According to r2SCAN+rVV10, the reaction Al-O + HCl → Al-Cl + H-O of one molecule with one Al-O bond in amorphous phase of Al₂SiO₅ (single 1.92 Å bond picked for low TS energy, attacked Al 5-fold coordinated by O, leaving O 3-fold coordinated by Al with its other bonds at 124° and 127° to this one) (remark: barely checked against measurements; a learned potential made the glass; probably about 0.2 eV too low, to judge by coupled cluster on molecules; the search is unsure in glasses with a metal) has a TS energy (relative to the isolated molecule and bare glass) of -0.30 eV and an energy barrier relative to the most stable pre-reaction complex at the bond of 0.35 eV. At the r2SCAN+rVV10 level, the reaction Ge-Se + H2 → Ge-H + H-Se of one molecule with one Ge-Se bond in amorphous phase of GeSe (attack at the Ge of one GeSe4 unit, 2.4 Å bond picked for low final-state energy, leaving Se shared by 2 Ge with a bridging angle of 94°) (remark: barely checked against measurements; a learned potential made the glass; probably about 0.2 eV too low, to judge by coupled cluster on molecules) shows a TS energy (relative to the isolated molecule and bare glass) of 1.77 eV and an energy barrier relative to the most stable pre-reaction complex at the bond of 1.59 eV. According to r2SCAN+rVV10, the reaction Al-O + HCl → Al-Cl + H-O of one molecule with one Al-O bond in amorphous phase of Al₃O₃N (cleavage of one typical 1.76 Å bond between the attacked Al (bonded to 2 O, 2 N) and O (bonded to 3 Al, at 93° and 137° to the cleaved bond)) (remark: barely checked against measurements; a learned potential made the glass; other bonds change too; probably about 0.2 eV too low, to judge by coupled cluster on molecules; the search is unsure in glasses with a metal; the attacked bond doesn't fully break) has a TS energy (relative to the isolated molecule and bare glass) of 3.64 eV and an energy barrier relative to the most stable pre-reaction complex at the bond of 0.09 eV. At the rev-vdW-DF2//r2SCAN+rVV10 level, the etch step (*N)(*O)2Si(NH2) + HCl(g) → (*N)(*O)SiCl(NH2) + *OH (HCl breaking the Si-O back bond) on amorphous Si2N2O with 1.7 NH2, 3.4 OH and 3.4 NH per nm² (at the Si that starts bonded to O at 1.63, O at 1.64, N at 1.71 and N at 1.72 Å, whose 1.63 Å bond breaks, 1.18 nm² cell) (remark: r2SCAN+rVV10 missed its lab check on barriers; a higher saddle may lie on the way; its edge-sharing tetrahedra may be unusually reactive; one patch of a glass that a learned potential made; one site of one small amorphous model; the saddle covers only a later part of the step; the surface is metastable, as it has a lower form) shows a TS energy relative to isolated reactants of 0.40 eV. According to PBE0-D3(BJ) on r2SCAN+rVV10 geometries, the reaction Y-O + NH3 → Y-NH2 + H-O of one molecule with one Y-O bond in amorphous phase of Y₂O₃ (one 2.12 Å bond, chosen for its low-lying saddle point, between the attacked Y (bonded to 5 O) and the leaving O (bonded to 4 Y, at 96°, 98° and 160° to the bond)) (remark: barely checked against measurements; a learned potential made the glass; other bonds change too; probably about 0.2 eV too low, to judge by coupled cluster on molecules; the search is unsure in glasses with a metal; the attacked bond doesn't fully break) has a TS energy (relative to the isolated molecule and bare glass) of -0.14 eV. According to rev-vdW-DF2 on r2SCAN+rVV10 geometries, the reaction Hf-N + H2 → Hf-H + H-N of one molecule with one Hf-N bond in amorphous phase of Hf₂Si₂O₅N₂ (one representative site: d(Hf–N) = 2.22 Å, attacked Hf neighbors 3 O + 4 N, leaving N neighbors 4 Hf, ∠Hf–N–Hf = 94°, 112°, 113° from this bond) (remark: barely checked against measurements; a learned potential made the glass; other bonds change too; probably about 0.2 eV too low, to judge by coupled cluster on molecules; the search is unsure in glasses with a metal; the attacked bond doesn't fully break; includes a lasting rearrangement of the glass) has a TS energy (relative to the isolated molecule and bare glass) of 1.84 eV. According to r2SCAN on r2SCAN+rVV10 geometries, the reaction Se-Se + HF → Se-F + H-Se of one molecule with one Se-Se bond in amorphous As2Se3 (mean over 3 typical bonds) (remark: barely checked against measurements; a learned potential made the glass; probably about 0.2 eV too low, to judge by coupled cluster on molecules; many such bonds gave no path; at some sites the attacked bond doesn't fully break) has a TS energy (relative to the isolated molecule and bare glass) of 1.85 eV and an energy barrier relative to the most stable pre-reaction complex at the bond of 2.09 eV. According to r2SCAN+rVV10, the reaction Si-O + CH3OH → Si-OCH3 + H-O of one molecule with one Si-O bond in organosilicate glass (SiCOH) with CH2 as a quarter of its bridges (modelled as Si32C16O48H32) (at one 1.64 Å bond picked for a low transition state, with the attacked Si bonded to 3 O and 1 C, and the leaving O to 2 Si at an angle of 131° to the bond) (remark: barely checked against measurements; the glass is a bond-switching model; probably about 0.2 eV too low, to judge by coupled cluster on molecules; the highest of 2 saddles) has a TS energy (relative to the isolated molecule and bare glass) of 0.78 eV and an energy barrier relative to the most stable pre-reaction complex at the bond of 1.43 eV. According to r2SCAN+rVV10, the reaction S-S + HBr → S-Br + H-S of one molecule with one S-S bond in amorphous phase of GeS₂ (at one 2.06 Å bond picked for a low product, with the attacked S bonded to 1 S and 1 Ge, and the leaving S to 1 S and 1 Ge at an angle of 114° to the bond) (remark: barely checked against measurements; a learned potential made the glass; probably about 0.2 eV too low, to judge by coupled cluster on molecules) has a TS energy (relative to the isolated molecule and bare glass) of 1.26 eV and an energy barrier relative to the most stable pre-reaction complex at the bond of 1.76 eV. At the r2SCAN on r2SCAN+rVV10 geometries level, the reaction Si-O + HBr → Si-Br + H-O of one molecule with one Si-O bond in bond-switch-generated a-SiO₂ of normal density (single 1.62 Å bond picked for low TS energy, attacked Si 4-fold coordinated by O, leaving O 2-fold coordinated by Si, bond angle at that O 122°) (remark: barely checked against measurements; the glass is a bond-switching model; probably about 0.2 eV too low, to judge by coupled cluster on molecules; the attacked bond doesn't fully break) shows a TS energy (relative to the isolated molecule and bare glass) of 0.94 eV and an energy barrier relative to the most stable pre-reaction complex at the bond of 0.44 eV. At the r2SCAN+rVV10 level, the reaction Si-H + HCl → Si-Cl + H2 of one molecule with one Si-H bond in hydrogenated amorphous silicon, with 10% H (modelled as H12Si108) (at one 1.5 Å bond picked as typical, with the attacked Si bonded to H at 1.50, Si at 2.33, Si at 2.35 and Si at 2.48 Å, and the leaving H to 1 Si) (remark: barely checked against measurements; a learned potential made the glass; some cells of the glass have a lower form; probably about 0.2 eV too low, to judge by coupled cluster on molecules) shows a TS energy (relative to the isolated molecule and bare glass) of 1.06 eV. At the r2SCAN+rVV10 level, the reaction Zn-O + H2 → Zn-H + H-O of one molecule with one Zn-O bond in amorphous phase of InGaZnO₄ (single site picked for low TS energy, d(Zn–O) = 1.97 Å, attacked Zn coordination 4 O, leaving O coordination 2 Zn + 2 In, angles to the bond at that O = 84°, 113°, 166°) (remark: barely checked against measurements; a learned potential made the glass; probably about 0.2 eV too low, to judge by coupled cluster on molecules; the search is unsure in glasses with a metal; reducing the cations instead may be far more favourable) shows a TS energy (relative to the isolated molecule and bare glass) of 0.84 eV and an energy barrier relative to the most stable pre-reaction complex at the bond of 0.69 eV. According to rev-vdW-DF2 on r2SCAN+rVV10 geometries, the reaction Si-O + CH3OH → Si-OCH3 + H-O of one molecule with one Si-O bond in amorphous phase of HfSiO₄ (one scissile bond (1.62 Å, chosen for a low TS), attacked Si center bound to 4 O, leaving-group O to 1 Si and 2 Hf at 93° and 171° to the scissile bond) (remark: barely checked against measurements; a learned potential made the glass; other bonds change too; probably about 0.2 eV too low, to judge by coupled cluster on molecules; the search is unsure in glasses with a metal; the highest of 2 saddles; the attacked bond doesn't fully break; a higher saddle may lie on the way) has a TS energy (relative to the isolated molecule and bare glass) of 0.88 eV. At the r2SCAN+rVV10 level, the reaction Si-O + H2S → Si-SH + H-O of one molecule with one Si-O bond in a-SiO₂ with OH:Si = 1:6 (Si₃₆O₇₅H₆ cell) (attack at the Si of one SiO4 unit, 1.61 Å bond picked for low final-state energy, leaving O shared by 2 Si with a bridging angle of 141°) (remark: barely checked against measurements; the glass is a bond-switching model; probably about 0.2 eV too low, to judge by coupled cluster on molecules) shows a TS energy (relative to the isolated molecule and bare glass) of 1.56 eV and an energy barrier relative to the most stable pre-reaction complex at the bond of 1.87 eV. According to rev-vdW-DF2 on r2SCAN+rVV10 geometries, the reaction Ge-Se + HF → Ge-F + H-Se of one molecule with one Ge-Se bond in amorphous phase of GeSe₂ (search over bonds of this kind, lowest result) (remark: barely checked against measurements; a learned potential made the glass; probably about 0.2 eV too low, to judge by coupled cluster on molecules) has a TS energy (relative to the isolated molecule and bare glass) of 0.33 eV. According to r2SCAN on r2SCAN+rVV10 geometries, the reaction Si-O + H2S → Si-SH + H-O of one molecule with one Si-O bond in amorphous La2Si2O7 (at one 1.61 Å bond picked for a low transition state, with the attacked Si bonded to 4 O, and the leaving O to 1 Si and 2 La at angles of 99° and 109° to the bond) (remark: barely checked against measurements; a learned potential made the glass; other bonds change too; probably about 0.2 eV too low, to judge by coupled cluster on molecules; the search is unsure in glasses with a metal; the attacked bond doesn't fully break) has a TS energy (relative to the isolated molecule and bare glass) of 1.97 eV. According to rev-vdW-DF2 on r2SCAN+rVV10 geometries, the reaction Ge-O + HCl → Ge-Cl + H-O of one molecule with one Ge-O bond in amorphous GeO2 (lowest found in a search over such bonds) (remark: barely checked against measurements; a learned potential made the glass; probably about 0.2 eV too low, to judge by coupled cluster on molecules; a higher saddle may lie on the way) has a TS energy (relative to the isolated molecule and bare glass) of 0.00 eV. At the rev-vdW-DF2 on r2SCAN+rVV10 geometries level, the reaction Si-O + CH3OH → Si-OCH3 + H-O of one molecule with one Si-O bond in organosilicate glass (SiCOH) in porous form (methyl:Si = 2:3, cell formula Si₂₇C₁₈O₄₅H₅₄) (a single typical 1.61 Å bond between the attacked Si (bound to 4 O) and the leaving O (bound to 2 Si, bond angle 143°)) (remark: barely checked against measurements; the glass is a bond-switching model; probably about 0.2 eV too low, to judge by coupled cluster on molecules; the highest of 2 saddles) shows a TS energy (relative to the isolated molecule and bare glass) of 1.23 eV and an energy barrier relative to the most stable pre-reaction complex at the bond of 1.70 eV. At the RPBE//r2SCAN+rVV10 level, the ligand transfer F* + SiCl3(CH3) → Cl* + SiFCl2(CH3), which hands Cl to a top In atom (originally bonded to 3 O and 3 F) on fluorinated bixbyite In2O3(111), with 3.4 F per nm² (1.78 nm² cell) (remark: r2SCAN+rVV10 missed its lab check on barriers) shows a transition state energy with respect to the separated reactants of 1.71 eV and a reverse barrier from the adsorbed products of 1.96 eV. According to RPBE//r2SCAN+rVV10, the reaction NH3(g) → NH2* + H* (dissociative adsorption; NH2 goes to the In rest atom and H to the In adatom) at an adatom and the nearest rest atom (bare In and bare In) on clean InN(0001)-2×2 with In adatoms (1.30 nm² cell) (remark: r2SCAN+rVV10 missed its lab check on barriers; its electronic state is in doubt; the path was followed in a higher electronic state) has an E_TS relative to separated reactants of 0.76 eV and a reverse barrier height E_b,rev of 1.55 eV. According to PBE0-D3(BJ) on r2SCAN+rVV10 geometries, the reaction Si-C + H2S → Si-SH + H-C of one molecule with one Si-C bond in hydrogenated amorphous silicon carbide (a-SiC:H, 42 at.% H, Si₄₀C₄₄H₆₀ cell) (at one typical 1.9 Å bond of the attacked SiC4 unit, leaving-group C attached to 2 H and 2 Si, its other bonds at 106°, 108° and 109° to this one) (remark: barely checked against measurements; the glass is a bond-switching model; other bonds change too; probably about 0.2 eV too low, to judge by coupled cluster on molecules; the highest of 2 saddles) has a TS energy (relative to the isolated molecule and bare glass) of 3.43 eV and an energy barrier relative to the most stable pre-reaction complex at the bond of 3.16 eV. At the PBE0-D3(BJ) on r2SCAN+rVV10 geometries level, the reaction Sn-O + H2O → Sn-OH + H-O of one molecule with one Sn-O bond in amorphous ZnSnO3 (at one 2.15 Å bond picked for a low transition state, with the attacked Sn bonded to 6 O, and the leaving O to 2 Sn and 1 Zn at angles of 102° and 103° to the bond) (remark: barely checked against measurements; a learned potential made the glass; other bonds change too; probably about 0.2 eV too low, to judge by coupled cluster on molecules; the search is unsure in glasses with a metal; the attacked bond doesn't fully break) shows a TS energy (relative to the isolated molecule and bare glass) of 0.31 eV and an energy barrier relative to the most stable pre-reaction complex at the bond of 0.77 eV. According to rev-vdW-DF2 on r2SCAN+rVV10 geometries, the reaction Al-O + H2O → Al-OH + H-O of one molecule with one Al-O bond in amorphous LaAlO3 (mean over 3 typical bonds) (remark: barely checked against measurements; a learned potential made the glass; probably about 0.2 eV too low, to judge by coupled cluster on molecules; the search is unsure in glasses with a metal; many such bonds gave no path; at some sites the attacked bond doesn't fully break) has a TS energy (relative to the isolated molecule and bare glass) of 1.21 eV. At the PBE0-D3(BJ) on r2SCAN+rVV10 geometries level, the reaction Si-O + NH3 → Si-NH2 + H-O of one molecule with one Si-O bond in amorphous phase of ZrSiO₄ (one scissile bond (1.67 Å, chosen for a low TS), attacked Si center bound to 4 O, leaving-group O to 1 Si and 2 Zr at 98° and 105° to the scissile bond) (remark: barely checked against measurements; a learned potential made the glass; other bonds change too; probably about 0.2 eV too low, to judge by coupled cluster on molecules; the search is unsure in glasses with a metal; a higher saddle may lie on the way) shows a TS energy (relative to the isolated molecule and bare glass) of 0.01 eV.